crystal & space group & system & theory & remark & highest phonon wavenumber at q = 0 (without LO–TO splitting) [cm-1] \\
\hline
Co1 Cr1 Ta2 & Fm-3m & - & GAM & without LO-TO splitting & 275 \\
Ga1 Na1 P2 S3 Se3 & P1 & - & HSE06+D3 & without LO-TO splitting & 570 \\
Hf2 N4 Ru1 Zr1 & P-6m2 & - & PET-MAD-S 1.6 (machine-learned potential) & without LO-TO splitting & 643 \\
Rb2CaThS4 & P2/m & - & MACE-MPA-0 (machine-learned potential) & without LO-TO splitting & 276 \\
Cu1 Hf1 Zr4 & P4/mmm & - & PBEsol & without LO-TO splitting & 187 \\
ordered Cd0.5Hg0.5S0.5Te0.5 & Pmm2 & - & HSE06 & without LO-TO splitting & 233 \\
K6 O2 S1 & P-31m & - & r2SCAN & without LO-TO splitting & 300 \\
Ge2 Mg1 & R-3m & - & r2SCAN & without LO-TO splitting & 252 \\
Co1 Pt3 & R-3m & - & EAM (force field) & without LO-TO splitting & 246 \\
K2 Mg3 P4 Pb1 & C222 & - & r2SCAN & without LO-TO splitting & 350 \\
MgCd2S2Te & P3m1 & at 6 GPa & HISS & without LO-TO splitting & 346 \\
ordered AlSeBr0.25Cl0.25I0.5 & P1 & - & MACE-MPA-0+D3(BJ) (machine-learned potential) & without LO-TO splitting & 506 \\
Ba2 Fe1 La1 O6 & Fm-3m & - & r2SCAN & not the ground state; without LO-TO splitting & 711 \\
ordered PbS0.4Se0.4Te0.2 & R3m & +2% uniaxial strain along [0001], other dimensions held & PBEsol & without LO-TO splitting & 214 \\
Ca1 O3 Pb1 & C2/m & - & MACE-MPA-0+D3(BJ) (machine-learned potential) & without LO-TO splitting & 579 \\
Ta5 V1 & P4/mmm & +3% uniaxial strain along [110] & HISS & without LO-TO splitting & 237 \\